Computed values

compound, system, theory, shortest bond length Ge-Ge [Å], longest bond length Ge-Ge [Å], bond length Ge-Co (to the adsorbate) [Å]
bare (100)-oriented germanium surface with asymmetric dimers in a primitive (2×2) pattern, "surface Ge atom (bonded to 3 Ge, and to Co of the adsorbate; 0.5 Å below the adsorbate-free surface's top heavy atom) beside intact adsorbed CoCp(CO)2, adsorbate coverage of 0.78 per nm²", r2SCAN+rVV10, 2.50, 2.59, 2.60